Calculated properties

[r2SCAN+rVV10] Al6Li5H4 in R-3m, #166: formation energy = -0.24 eV/atom
[r2SCAN with independent particles and HSE06's gap, where absorption reaches 1 per μm] ordered Cs1.5NaLi0.5Sb in P63/mmc, #194, gap: HSE06, wavelength: 589, thickness: 50 (remark: 0.36 eV above the gap): photon energy at which absorption reaches 1 per μm = 1.42 eV